{"formula": "aqueous [WOF3(OH)(H2O)]⁻ ion", "case": "spin-1/2, in a distorted octahedral environment", "xc": "B3LYP-D4/C-PCM with no outer waters", "highest harmonic wavenumber [cm-1]": 3829}
{"formula": "[Cd(C10H12N2O8)(H2O)]²⁻(aq)", "case": "distorted pentagonal bipyramidal, singlet, ligand bound by 2 amine N and 4 carboxyl O; ligand, in any protonation state: ethylenediaminetetraacetate", "xc": "B3LYP-D4/C-PCM with no outer waters", "highest harmonic wavenumber [cm-1]": 3824}
{"formula": "neutral complex [WF(OH)3(H2O)2] in water", "case": "distorted-octahedral geometry, triplet state", "xc": "B3LYP-D4/C-PCM with no outer waters", "highest harmonic wavenumber [cm-1]": 3821}
{"formula": "neutral complex [Ce(C2H4NO2)3(H2O)3] in water", "case": "tricapped trigonal prismatic, doublet, ligand bound by 3 amine N and 3 carboxyl O; ligand, in any protonation state: glycinate", "xc": "B3LYP-D4/C-PCM with no outer waters", "highest harmonic wavenumber [cm-1]": 3844}
{"formula": "[Ru(C2O4)3]³⁻ dissolved in water", "case": "octahedral, doublet, ligand bound by 6 carboxyl O; ligand, in any protonation state: oxalate", "xc": "B3LYP-D4/C-PCM with no outer waters", "highest harmonic wavenumber [cm-1]": 1712}
{"formula": "[Sr(C6H5O7)(OH)(H2O)4]²⁻(aq)", "case": "distorted square antiprismatic, singlet, ligand bound by 1 alcohol OH and 2 carboxyl O, protonated at coordinated alcohol O; ligand, in any protonation state: citrate", "xc": "B3LYP-D4/C-PCM with no outer waters", "highest harmonic wavenumber [cm-1]": 3844}
{"formula": "[Ag(C2O4)2]³⁻ dissolved in water", "case": "roughly T-shaped, singlet, ligand bound by 3 carboxyl O; ligand, in any protonation state: oxalate", "xc": "B3LYP-D4/C-PCM with no outer waters", "highest harmonic wavenumber [cm-1]": 1619}
{"formula": "aqueous [Sn(C3H2O4)(OH)]⁻ ion", "case": "distorted trigonal pyramidal, singlet, ligand bound by 2 carboxyl O; ligand, in any protonation state: malonate", "xc": "B3LYP-D4/C-PCM with no outer waters", "highest harmonic wavenumber [cm-1]": 3789}
{"formula": "[V(C2O4)(H2O)4]⁺(aq)", "case": "octahedral, triplet, ligand bound by 2 carboxyl O; ligand, in any protonation state: oxalate", "xc": "B3LYP-D4/C-PCM with no outer waters", "highest harmonic wavenumber [cm-1]": 3808}